{"compound": "a 4-atom Mg cluster on bare wurtzite ZnO(10-10)", "system": "lowest flat-lying form", "method": "r²SCAN+rVV10", "remark": "the flat form isn't level", "shortest Mg-Mg distance within the cluster [Å]": 2.99, "shortest distance to a surface O atom [Å]": 1.97, "net Hirshfeld spin moment on the cluster [μB]": 0.0, "adhesion energy against the free cluster frozen in this shape (positive if bound) [eV]": 7.00}